DFT results

BiNa2SbO4 (C2)
functional: r²SCAN
effective electron mass at 8° to the a* axis: 0.27 m0
electron mass parallel to the b-axis: 0.45 m0
electron effective mass along a direction 8° from [001]: 0.76 m0

Cu2AgHS2O10 (C2/m)
functional: r²SCAN
electron effective mass along a direction 2° from [100]: 3.4 m0
electron mass parallel to the b-axis: 6.2 m0

Mg2VO2(BO3) (Pbam)
functional: r²SCAN+U
electron effective mass along c: 1.9 m0

TaCrYO6 (P-31c)
functional: r²SCAN+U
electron eff. mass (ab plane): 1.6 m0
electron effective mass along c: 2.6 m0

Ba3InP3 (Pnma)
functional: r²SCAN+rVV10
electron mass parallel to the b-axis: 0.19 m0
electron mass parallel to the a-axis: 0.92 m0
electron effective mass along c: 1.1 m0

ScBeKSe3 (Cmcm)
functional: r²SCAN
electron mass parallel to the a-axis: 0.36 m0
electron effective mass along c: 1.7 m0
electron mass parallel to the b-axis: 2.7 m0

YRb3Cl6 (C2/c)
functional: r²SCAN+rVV10
electron mass parallel to the b-axis: 1.4 m0
electron effective mass along a direction 5° from [001]: 4.3 m0
effective electron mass at 5° to the a* axis: 10 m0

V4OF11 (P1)
functional: r²SCAN+U
electron effective mass along an axis tilted 16 degrees from [110]: 6.3 m0
electron effective mass along an axis tilted 20 degrees from [1−10]: 16 m0

Al3K2RbF12 (R-3m)
functional: r²SCAN
electron eff. mass (ab plane): 0.56 m0
electron effective mass along c: 0.61 m0

Rb2B10O14(OH)4·H2O (P-1)
functional: r²SCAN
electron effective mass along a direction 9° from [100]: 0.53 m0
effective electron mass along a direction 9° from [010]: 0.56 m0
electron effective mass in a direction tilted 4 degrees from the perpendicular to the ab plane: 0.63 m0

C7H7NO6Sr (P-1)
functional: r²SCAN+rVV10
electron effective mass along a direction 14° from [001]: 4.2 m0
effective electron mass along a direction 14° from [010]: 6.0 m0
effective electron mass at 10° to the a* axis: 12 m0

In3YSe4 (R-3m)
functional: r²SCAN+rVV10
electron eff. mass (ab plane): 0.63 m0
electron effective mass along c: 4.6 m0